Simulation summary

- Ag2 Pd8 Rh1 in No. 12: r²SCAN number of electrons in occupied 4d states per Rh atom 8.1, occupied Rh 4d band center relative to the Fermi level -2.52 eV, number of electrons in occupied 4d states per Pd atom 9.3, occupied Pd 4d band center relative to the Fermi level -2.47 eV, number of electrons in occupied 4d states per Ag atom 9.8, occupied Ag 4d band center relative to the Fermi level -4.28 eV
- Rh2SnTe in P21/c: r²SCAN number of electrons in occupied 4d states per Rh atom 8.4, occupied Rh 4d band center relative to the Fermi level -2.81 eV, number of electrons in occupied 5s states per Sn atom 1.4, occupied Sn 5s band center relative to the Fermi level -8.10 eV, number of electrons in occupied 5p states per Sn atom 2.5, occupied Sn 5p band center relative to the Fermi level -3.76 eV
- Co1 Ga1 La5 in No. 15: r²SCAN number of electrons in occupied 5d states per La atom 2.3, occupied La 5d band center relative to the Fermi level -1.37 eV, number of electrons in occupied 4f states per La atom 0.2, occupied La 4f band center relative to the Fermi level -1.14 eV, number of electrons in occupied 3d states per Co atom 7.9, occupied Co 3d band center relative to the Fermi level -1.90 eV
- Al1 Mo3 Nb3 Sn1 in No. 146: r²SCAN number of electrons in occupied 4d states per Nb atom 4.3, occupied Nb 4d band center relative to the Fermi level -1.98 eV, number of electrons in occupied 4d states per Mo atom 5.3, occupied Mo 4d band center relative to the Fermi level -1.95 eV, number of electrons in occupied 3p states per Al atom 2.2, occupied Al 3p band center relative to the Fermi level -2.51 eV
- GaF2 in C2/c: r²SCAN number of electrons in occupied 4s states per Ga atom 1.1, VBM-referenced center of mass of the occupied Ga 4s partial DOS -3.01 eV, number of electrons in occupied 4p states per Ga atom 0.6, VBM-referenced center of mass of the occupied Ga 4p partial DOS -5.25 eV, number of electrons in occupied 2p states per F atom 5.5, VBM-referenced center of mass of the occupied F 2p partial DOS -4.84 eV
- Ga5 Mg4 in No. 12: r²SCAN number of electrons in occupied 4s states per Ga atom 1.4, occupied Ga 4s band center relative to the Fermi level -6.18 eV, number of electrons in occupied 4p states per Ga atom 2.7, occupied Ga 4p band center relative to the Fermi level -3.29 eV
- Al3 C3 Ti4 V2 in No. 15: r²SCAN number of electrons in occupied 2p states per C atom 3.3, occupied C 2p band center relative to the Fermi level -3.83 eV
- Ga1 Ni14 Sn1 in No. 123: r²SCAN number of electrons in occupied 3d states per Ni atom 8.8, occupied Ni 3d band center relative to the Fermi level -2.22 eV, number of electrons in occupied 4s states per Ga atom 1.3, occupied Ga 4s band center relative to the Fermi level -7.56 eV, number of electrons in occupied 4p states per Ga atom 2.6, occupied Ga 4p band center relative to the Fermi level -4.33 eV
- Pd8 Sc3 Sn4 Y1 in No. 166: r²SCAN number of electrons in occupied 4d states per Y atom 2.0, occupied Y 4d band center relative to the Fermi level -2.77 eV, number of electrons in occupied 3d states per Sc atom 1.7, occupied Sc 3d band center relative to the Fermi level -2.65 eV, number of electrons in occupied 4d states per Pd atom 9.3, occupied Pd 4d band center relative to the Fermi level -3.44 eV
- Co3 Pd1 Sb12 in No. 148: r²SCAN number of electrons in occupied 3d states per Co atom 8.0, occupied Co 3d band center relative to the Fermi level -2.21 eV, number of electrons in occupied 4d states per Pd atom 9.2, occupied Pd 4d band center relative to the Fermi level -4.48 eV, number of electrons in occupied 5s states per Sb atom 1.7, occupied Sb 5s band center relative to the Fermi level -9.79 eV
- Fe1 Ge2 Rh4 in No. 166: r²SCAN number of electrons in occupied 3d states per Fe atom 6.4, occupied Fe 3d band center relative to the Fermi level -3.97 eV, number of electrons in occupied 4d states per Rh atom 8.4, occupied Rh 4d band center relative to the Fermi level -2.78 eV, number of electrons in occupied 4s states per Ge atom 1.4, occupied Ge 4s band center relative to the Fermi level -9.71 eV
- Ge4 Li2 O9 in No. 29: r²SCAN number of electrons in occupied 4s states per Ge atom 0.6, VBM-referenced center of mass of the occupied Ge 4s partial DOS -7.55 eV, number of electrons in occupied 4p states per Ge atom 1.0, VBM-referenced center of mass of the occupied Ge 4p partial DOS -4.35 eV, number of electrons in occupied 2p states per O atom 5.1, VBM-referenced center of mass of the occupied O 2p partial DOS -2.49 eV
- Ce1 K3 S6 Y2 in No. 12: r²SCAN+rVV10 number of electrons in occupied 3p states per S atom 4.9, VBM-referenced center of mass of the occupied S 3p partial DOS -3.25 eV
- C3 Si3 Ti4 V2 in No. 15: r²SCAN number of electrons in occupied 2p states per C atom 3.3, occupied C 2p band center relative to the Fermi level -3.98 eV
- Rh3 Zn1 in No. 65: r²SCAN number of electrons in occupied 4d states per Rh atom 8.3, occupied Rh 4d band center relative to the Fermi level -2.63 eV, number of electrons in occupied 3d states per Zn atom 10, occupied Zn 3d band center relative to the Fermi level -7.09 eV
- Co1 Dy2 O14 S2 Te2 in No. 2: r²SCAN+U number of electrons in occupied 5d states per Dy atom 1.1, VBM-referenced center of mass of the occupied Dy 5d partial DOS -4.14 eV, number of electrons in occupied 3d states per Co atom 7.2, VBM-referenced center of mass of the occupied Co 3d partial DOS -2.26 eV, number of electrons in occupied 5s states per Te atom 1.3, VBM-referenced center of mass of the occupied Te 5s partial DOS -8.32 eV